With HSE06, we obtain for an osmium-for-aluminum substitution (OsAl) in alpha-aluminum oxide (charge -2, spin 1/2, about C1 symmetry, nucleus: Os with 6 O at 2.08 to 2.39 Å, part of the defect and with the most spin) (remark: this charge is never the stable one) a net spin within the atom's Voronoi cell of 0.699 electrons, an atomic s spin population ρs (PAW sphere) of 0.171 electrons, a p-orbital spin population in the atom's PAW sphere of 0.005 electrons, a Nd↑ − Nd↓ in the atom's PAW sphere of 0.646 electrons and an atomic f spin population ρf (PAW sphere) of -0.002 electrons. Calculations on Ge on Si's site next to S on Si's site in diamond cubic Si [Fd-3m] (charge +1, spin 1/2, about C3v symmetry, nucleus: Si with 4 Si at 2.35 to 2.36 Å, 3.65 Å from the atom with the most spin, mean of 3 alike) with r²SCAN on HSE06 geometries yield a net spin within the atom's Voronoi cell of 0.022 electrons. Calculations on silver at an interstitial site (Agᵢ) in monoclinic hafnia (charge +2, spin 1/2, about Ci symmetry, nucleus: Hf with 7 O at 2.04 to 2.22 Å, 2.99 Å from the atom with the most spin, mean of 2 alike) with r²SCAN on HSE06 geometries yield a net spin within the atom's Voronoi cell of -0.005 electrons. With PBEsol on HSE06 geometries, we obtain for Y on Zr's site next to Y on Zr's site in monoclinic ZrO2 [P21/c] (charge -1, spin 1/2, about C1 symmetry, nucleus: Y with 7 O at 2.18 to 2.32 Å, part of the defect, 2.27 Å from the atom with the most spin) (remark: this charge is never the stable one) a net spin within the atom's Voronoi cell of -0.005 electrons.